{"formula": "Th-doped Ir Σ5 (210)[001] symmetric tilt grain boundary (fcc)", "case": "replacing iridium 1.9 Å from the grain-boundary plane, one solute atom for every 0.83 nm²", "xc": "DFT-r2SCAN", "remark": "this method missed its lab check", "E_seg relative to a substitutional site in bulk Ir (negative if bound) [eV]": -2.85}